(112̄0)-oriented hexagonal LiBa₂CuP₂ surface (P6̄m2, hexagonal), 10.7 Å thin film
functional: HSE06
calculated band gap: 1.28 eV

Hf3WPd4Si4 (Pm)
functional: optB86b-vdW
calculated band gap: 0.00 eV

(101)-oriented tetragonal Hf₅NbFe₄ surface (P4/mmm, tetragonal), 9.2 Å thin film
functional: PBEsol
remark: doubtful
calculated band gap: 0.00 eV

orthorhombic SrAuP (Cmc2₁, orthorhombic)
functional: HSE12s
calculated band gap: 0.57 eV